Crystal	Case	Functional	Remark	Minimum energy thermochemically required for the reaction at 0 K [eV]
gas-phase dissociative ionization e⁻ + Y(OMe) → Y⁺ + OCH3 + 2 e⁻	-	r2SCAN-D4//ωB97X-D3(BJ)	not checked against measurements; a ground state's spin is unsure	10.91
gas-phase dissociative electron attachment e⁻ + Hhfac → hfac + H⁻	parent molecule: hexafluoroacetylacetone (enol), hfac: the neutral radical of the hexafluoroacetylacetonato ligand	B2GP-PLYP-D3(BJ)//ωB97X-D3(BJ)	not checked against measurements	3.75